Simulation summary

r2SCAN+rVV10 run on Y–Ge co-doped polar o-phase ZrO2 (Pca2_1) with Y on 12.5% and Ge on 6.25% of cation sites, compensated by vacancies on 3.12% of O sites, zero stress, one Zr26Y4Ge2O62 special quasirandom structure (SQS) (remark: the polar phase is strongly distorted) finished: d_polar, anion average, referenced to fluorite sites = 0.226 angstrom